MACE-MPA-0 (machine-learned potential) gives cubic Al12Nb3Ti (space group No. 229) a Hill-averaged shear modulus GH of 45.51 GPa, a Young's modulus (Voigt–Reuss–Hill average) of 121.1 GPa, a highest Gamma-point phonon wavenumber of the calculated cell of 363.9 cm-1, a TiAl3–NbAl3 mixing energy (Pm-3m endmembers as reference) of -7.584 meV atom⁻¹, a VRH Poisson's ratio of 0.331 and a longitudinal sound velocity vl (polycrystalline) of 6.489 km/s.
DFT-r2SCAN predicts that the (11-20) surface of rhombohedral Al2Ga3P2Sb3 (space group No. 160) (8.3 Å thick) has a conduction band minimum below the vacuum level of 4.04 eV.
DFT-PBEsol gives Cr substituting for Sn in MnCo2Sn (space group Fm-3m) (1 in 8) a substitution energy E_sub of 1.00 eV.
PET-MAD-S 1.6 (machine-learned potential) predicts that In2Ga2STe3 (space group Cm) has a V/N of 26.0 Å³/atom.